First-principles data

Crystal  Space group  Case  Functional  Result  expt.
chalcopyrite zinc silicon arsenide  -  -  PBEsol  theoretical electronic band gap 1.02 eV  band gap 1.7 eV (chalcopyrite, 300 K, direct)
MnFe4Co3 intermetallic  No. 35  -  PBE  lattice parameter a 2.810 angstrom; lattice parameter b 4.035 angstrom; c 16.09 angstrom; mass density 8.286 g/cm3; ⟨d_NN⟩ 2.448 angstrom; shortest Fe–neighbor distance in the first coordination shell 2.447 angstrom  -
aluminum indium gallium oxide Al2InGaO6  No. 146  at 2 GPa  LAK  cell volume per atom 9.9 Å³/atom  -
cobalt ferrite (CoFe2O4)  No. 227  -  PBEsol  lattice parameter a 8.047 angstrom; mass density 5.982 g/cm3; ⟨d_NN⟩ 1.903 angstrom; shortest Co–neighbor distance in the first coordination shell 1.892 angstrom; longest center-to-vertex distance in the Co coordination polyhedron 1.892 angstrom  a = 8.38 Å, density 5300 kg/m³ (literature input to plate model)
hafnium tungsten nitride HfWN2  No. 174  -  MS2  theoretical electronic band gap 0.00 eV  -
Ga2 S1 Se1  No. 156  +1% uniaxial strain along [11-20]  PBE+D3(BJ)  CBM effective mass 0.17 m_e  -
magnesium mercury sulfide MgHgS2  No. 123  -  PBEsol  cell volume per atom 19.2 Å³/atom  -
mercury manganese sulfide HgMnS2  No. 156  on the lattice of HgZnS2  HSE03  largest local magnetic moment (spin contribution) 4.481 μB  -